Q: What does r2SCAN+rVV10 give for single Pd atom on freestanding monolayer 1H-WSe₂ with one W and three adjacent Se atoms removed from the upper face (adatom site after deposition from below)?
A: The Q_B(Pd) is -0.06 e, the Hirshfeld magnetic moment of Pd is 0.00 μB, the total magnetisation is 0 μB, the d_min(Pd–Se) is 2.42 Å and the d_min(Pd–W) is 2.70 Å.

Q: What does r2SCAN+rVV10 give for one Pd atom on a perfect, vacancy-free 1H-MoSe₂ ML sheet (freestanding) (at its final position after adsorption)?
A: The Q_B(Pd) is 0.07 e, the Hirshfeld magnetic moment of Pd is 0.00 μB, the total magnetisation is 0 μB, the d_min(Pd–Se) is 2.42 Å and the d_min(Pd–Mo) is 2.88 Å.

Task: estimate the r2SCAN+rVV10 result for Pd single atom on free-standing 1L 1H-MoS₂ with an opposite-face S divacancy at minimum separation, at 2% biaxial tensile strain (at its final position after adsorption).
Answer: Q_B(Pd) -0.15 e, Hirshfeld magnetic moment of Pd 0.00 μB, total magnetisation 0 μB and d_min(Pd–Mo) 2.65 Å